N2ScTi2 (1 1 -2) [No. 12] by DFT-r2SCAN → surface energy 1.61 J/m^2
N9PS (1 0 -2) [No. 14] by r2SCAN+rVV10 → surface energy 0.13 J/m^2